{"compound": "dysprosium aluminum silicide (DyAl2Si2)", "space_group": "P-3m1", "method": "DFT-PBEsol", "remark": "not the ground state", "ΔH_f [eV per atom]": -0.4}
{"compound": "MnTlSbI6 (11-20)", "space_group": "P312", "system": "11.3-Å-thick slab", "method": "DFT-HSE06", "magnetic moment per atom [Bohr magnetons per atom]": 0.6}
{"compound": "Ag3CuN4C4O4", "space_group": "P-1", "method": "HSE06+D3(BJ)", "remark": "doubtful: it includes the strain energy of another functional's geometry", "formation energy referenced to the Cmcm phases of AgNCO and CuNCO [meV/atom]": -2.127}
{"compound": "PtSc6P2Se3", "space_group": "P-1", "system": "neutral Pt-on-P antisite defect (PtP), 36-atom host supercell", "method": "optPBE-vdW", "electronic density of states near the Fermi level (within about 0.4 eV) [states/eV per atom]": 0.534}